First-principles data

Task: estimate the HSE06-D3(BJ)//r2SCAN+rVV10 result for the reaction Al(dmae)2* + F* → Al vacancy + AlF(dmae)2(g) (dmae = 2-dimethylaminoethoxide) at a top Al atom (originally bonded to 6 F) on 6-fold site of α-AlF₃(01-12) (1.92 nm² supercell) (remark: not checked against measurements; crowded by its periodic images).
Answer: energy to desorb the etch product 5.33 eV

Task: estimate the ωB97M-V//r2SCAN+rVV10 result for the reaction Zn(SCH3)2* → Zn vacancy + Zn(SCH3)2(g) at a top Zn atom (originally bonded to 4 F and 1 O) on fluorinated wurtzite ZnO(10-10) with 11.9 F/nm² (1.34 nm² supercell) (remark: not checked against measurements; the surface is metastable, as it has a lower form).
Answer: energy to desorb the etch product 3.11 eV

Task: estimate the rev-vdW-DF2//r2SCAN+rVV10 result for the reaction CoCl2(PMe3)2* → CoCl2(PMe3)2(g) at the added Co atom (originally bonded to 3 Co) on Co(0001) with an adatom (1.31 nm² cell) (remark: not checked against measurements; a ligand lies nearer to the terrace than to the adatom; a state may be metastable; another spin state is close in energy).
Answer: energy to desorb the etch product 3.14 eV

Q: What does r2SCAN+rVV10 give for the reaction Hf(PMe3)* + 4 F* → Hf vacancy + HfF4(PMe3)(g) at a top Hf atom (originally bonded to already come out onto the surface, 6.3 Å from its site, and has 6 F) on fluorinated monoclinic HfO₂(-111) surface at a F coverage of 18.3 nm⁻² (rebuilt surface, 1.31 nm² simulation cell) (remark: not checked against measurements; a state may be metastable; the surface has many rebuilt forms, and lower ones may exist; the surface is metastable, as it has a lower form)?
A: The energy to desorb the etch product is 3.65 eV.

Q: What does HSE06-D3(BJ)//r2SCAN+rVV10 give for the reaction Al(HCOO)* + 2 F* → Al vacancy + AlF2(HCOO)(g) at a top Al atom (originally bonded to 3 O and 3 F) on fluorinated α-Al2O3(0001), with 15.3 F per nm² (1.37 nm² cell) (remark: not checked against measurements)?
A: The energy to desorb the etch product is 3.72 eV.

Q: What does HSE06-D3(BJ)//r2SCAN+rVV10 give for the reaction HfI2* + 2 F* → Hf vacancy + HfF2I2(g) at a top Hf atom (originally bonded to 6 F) on amorphous HfF4 (1.39 nm² cell) (remark: not checked against measurements; one site of one small amorphous model)?
A: The energy to desorb the etch product is 2.78 eV.

Task: estimate the ωB97M-V//r2SCAN+rVV10 result for the reaction In(py)* + 3 F* → In vacancy + InF3(py)(g) (py = pyridine) at a top In atom (originally bonded to 3 O and 3 F) on fluorinated bixbyite In2O3(111), with 3.4 F per nm² (1.78 nm² cell) (remark: not checked against measurements; a state may be metastable).
Answer: energy to desorb the etch product 5.77 eV

Q: What does HSE06-D3(BJ)//r2SCAN+rVV10 give for the reaction Sc(acac)* + 2 F* → Sc vacancy + ScF2(acac)(g) at a top Sc atom (originally bonded to 5 F) on (100) ScF₃ at the fivefold site (1.62 nm² supercell) (remark: not checked against measurements; the vacancy's form may be peculiar to r2SCAN+rVV10)?
A: The energy to desorb the etch product is 5.83 eV.